Calculated properties

When V8Ga4CN3 [P-3m1] is calculated with r²SCAN, the mean atomic volume is 11.6 A^3/atom.
When Zr2Mn3Al [P6_3/mmc] is calculated with r²SCAN, the absorption cross section per particle volume (C_abs/V) for a small sphere immersed in water, 400 to 700 nm is 15 μm²/μm³ and the absorption cross section per particle volume (C_abs/V) for a small sphere immersed in water, 700 to 1350 nm is 4.2 μm²/μm³.
We ran r2SCAN+U on ZnVO(PO4) [C2/c] and found that its hole eff. mass (c direction) is 1.2 m0.
When MgScVO4 [C2/m] is calculated with r2SCAN+U, the V quadrupolar coupling magnitude is 8.84 MHz and the max. NQR freq. (V) is 1.69 MHz.